crystal; symmetry; system; theory; remark; result
Pb6SnS7; R-3; -; DFT-HSE06; -; "computed width of the largest electronic gap close to EF 0.661 eV; computed highest occupied to lowest unoccupied eigenvalue gap 0.661 eV"
MgGeN2; I-42d; (110) surface, 8.3 Å film; rev-vdW-DF2; -; electron affinity (EA) 3.7 eV
Al₂InScN₄; Pmm2; Cd_Al (site 1 of 2), 1/8 substitution; PBEsol+U; doubtful; "total magnetic moment per cell 0.019 μ_B; largest atomic spin magnetic moment 0.002 μ_B"
InZn₅Zr₆; Immm; -; SevenNet-l3i5 (machine-learned potential); -; V/N 19 Å^3/atom